Calculated properties

rev-vdW-DF2 run on the reaction Nb(CH3)3Cl2* → Nb(CH3)3Cl* + Cl* on Si-terminated NbSi2(10-12) precovered with 3.3 N(CH3)2 per nm², 1.53 nm² cell (remark: the surface itself rearranges; the search may have missed a lower arrangement of the layer) finished: breaking Nb-Cl bond distance at the TS = 3.29 Å, ν‡ (magnitude of the imaginary frequency, fixed slab) = 73 cm^-1, q_Bader(ads) at the TS = -0.82 e, E_ZPE(TS) − E_ZPE(IS) = -0.06 eV